Computed values

## CH3-functionalized a-SiO2 with 4.1 Si-CH3 sites per nm², C atom (in C4H10Al; bonded to 3 H and C; one of 2 alike) of reacted AlEt3 (split into C4H10Al (on O) and C2H5 (on Si)), surface concentration Γ = 0.69 nm⁻²
r2SCAN on r2SCAN+rVV10 geometries results
remark: one small patch, and a learned potential made the glass; other products may be lower
Bader charge of C (ground state): 0.01 e
Bader charge of C (with the core hole, counting its charge): -1.08 e
adsorbate's gain of Bader electrons with the core hole (which overstates the charge transfer): 0.09
range of the initial-state C 1s shifts over the like atoms (highest less lowest): 0.08 eV

## O-precovered Ru(0001) (0.25 ML, hcp sites, 2×2), C atom (in C6H5S; bonded to 2 C and S, and to Ru of the surface) of reacted PhSH (split into C6H5S (on O and Ru) and H (on Ru)), surface concentration Γ = 0.99 nm⁻²
r2SCAN on r2SCAN+rVV10 geometries results
remark: other products may be lower
Bader charge of C (ground state): -0.19 e
Bader charge of C (with the core hole, counting its charge): -1.15 e
adsorbate's gain of Bader electrons with the core hole (which overstates the charge transfer): 0.92